First-principles data

When AlGaY₂ (Fm-3m) is calculated with MACE-MPA-0 (machine-learned potential), the Voigt–Reuss–Hill shear modulus is 32.28 GPa, the Hill Young's modulus EH is 83.00 GPa, the second-order elastic constant C11 is 90.23 GPa, the second-order elastic constant C12 is 51.67 GPa, the second-order elastic constant C44 is 45.59 GPa and the Poisson's ratio (Hill) is 0.286.